DFT results

Within r²SCAN+D3(BJ)+SOC, 1T-TiTe2 (P-3m1) is found to have a density of states N(E) averaged over approximately EF ± 0.2 eV of 0.435 states/eV per atom.
Within r2SCAN, NiMnZr8 (C2/m, monoclinic) (+1.5% uniaxial strain along [010], other dimensions held) is found to have a density of states N(E) averaged over approximately EF ± 0.2 eV of 1.128 states/eV per atom, an E_strain of 2.759 meV per atom and a σ_uniaxial (tensile > 0) of 2.708 GPa.